Simulation summary

With B2GP-PLYP-D3(BJ)//ωB97X-D3(BJ), we obtain for the gas-phase dissociative ionization e⁻ + IrCp(PH3) → IrCp⁺ + PH3 + 2 e⁻ (remark: not checked against measurements) a thermodynamic threshold energy at 0 K of 8.89 eV. Calculations on the gas-phase electron-impact dissociative ionization TaF4(NCO) + e⁻ → F⁺ + TaF3(NCO) + 2e⁻ with r2SCAN-D4//ωB97X-D3(BJ) (remark: not checked against measurements) yield a thermodynamic threshold energy at 0 K of 23.56 eV. Calculations on the gas-phase ion-pair formation e⁻ + SiH3(OMe) → SiH3⁻ + OCH3⁺ (rearranged) + e⁻ with B2GP-PLYP-D3(BJ)//ωB97X-D3(BJ) (remark: not checked against measurements) yield a thermodynamic threshold energy at 0 K of 10.62 eV. Calculations on the gas-phase dissociative ionization e⁻ + AsMe2(iPr) → AsMe2⁺ + iPr + 2 e⁻ with ωB97M-V//ωB97X-D3(BJ) (remark: not checked against measurements) yield a thermodynamic threshold energy at 0 K of 10.29 eV. With PBE0-D3(BJ)//ωB97X-D3(BJ), we obtain for the gas-phase electron-impact dissociative ionization NClBr + e⁻ → Cl⁺ + NBr + 2e⁻ (remark: not checked against measurements) a thermodynamic threshold energy at 0 K of 15.10 eV. With CCSD(T)//ωB97X-D3(BJ), we obtain for the reaction MoF2(NH2)(g) + e⁻ → MoF2⁺(g) + NH2(g) + 2e⁻ (remark: not checked against measurements) a thermodynamic threshold energy at 0 K of 12.61 eV. With ωB97M-V//ωB97X-D3(BJ), we obtain for the gas-phase dissociative electron attachment e⁻ + Fe(C2Me2)(CO)3 → Fe(C2Me2)(CO)2⁻ + CO (C2Me2: 2-butyne) (remark: not checked against measurements; the double hybrid and the other functionals disagree; spin-contaminated) a thermodynamic threshold energy at 0 K of -0.24 eV. Calculations on RhH⁻ formation by electron attachment to gas-phase RhHCl with loss of a neutral chlorine atom with PBE0-D3(BJ)//ωB97X-D3(BJ) (remark: not checked against measurements) yield a thermodynamic threshold energy at 0 K of 2.37 eV. Calculations on the gas-phase dissociative ionization e⁻ + BH(NMe2) → BH⁺ + NMe2 + 2 e⁻ with r2SCAN-D4//ωB97X-D3(BJ) (remark: not checked against measurements) yield a thermodynamic threshold energy at 0 K of 14.31 eV. With r2SCAN-D4//ωB97X-D3(BJ), we obtain for the reaction Rh(CO)(N2)(g) + e⁻ → Rh(CO)⁻(g) + N2⁺(g) + e⁻ (remark: not checked against measurements) a thermodynamic threshold energy at 0 K of 15.15 eV. With r2SCAN-D4//ωB97X-D3(BJ), we obtain for the electron-induced dipolar dissociation of gaseous SiF(NH2) into F⁻ and Si(NH2)⁺ (remark: not checked against measurements) a thermodynamic threshold energy at 0 K of 9.95 eV. Calculations on the gas-phase electron-impact dissociative ionization CoHCl + e⁻ → Cl⁺ + CoH + 2e⁻ with B2GP-PLYP-D3(BJ)//ωB97X-D3(BJ) (remark: not checked against measurements; spin-contaminated; an electronic state is unsure) yield a thermodynamic threshold energy at 0 K of 17.35 eV. Calculations on the gas-phase dissociative ionization e⁻ + BiPh → Bi + Ph⁺ + 2 e⁻ with r2SCAN-D4//ωB97X-D3(BJ) (remark: not checked against measurements) yield a thermodynamic threshold energy at 0 K of 10.38 eV. With ωB97M-V//ωB97X-D3(BJ), we obtain for the gas-phase dissociative ionization e⁻ + RhMe3 → RhMe2⁺ + CH3 + 2 e⁻ (remark: not checked against measurements; a ground state's spin is unsure) a thermodynamic threshold energy at 0 K of 10.40 eV. Calculations on the gas-phase ion-pair formation e⁻ + FeOBr2 → FeBr2⁺ + O⁻ + e⁻ with ωB97M-V//ωB97X-D3(BJ) (remark: not checked against measurements; unsure, as CCSD(T) disagrees) yield a thermodynamic threshold energy at 0 K of 10.43 eV. Calculations on the gas-phase dissociative ionization e⁻ + AlCl(OtBu) → Al(OtBu)⁺ + Cl + 2 e⁻ with PBE0-D3(BJ)//ωB97X-D3(BJ) (remark: not checked against measurements) yield a thermodynamic threshold energy at 0 K of 11.50 eV.